With PBEsol, we obtain for Al3In4N2As5 (space group No. 160) an atomic volume of 22 Å³/atom.